At the GGA-PBEsol level, the band of the antisymmetric deformation of CH3 bonded to Si (6 modes per cell) at the reacting site after the step Si-H* + SiMe3(NMe2) → Si-SiMe3* + HNMe2 on H–Si(111) (one Si–H bond per surface Si) (in-plane cell area of 1.2 nm²) (remark: the product may have lower forms) shows an intensity-weighted band centre (harmonic) of 1371 cm⁻¹.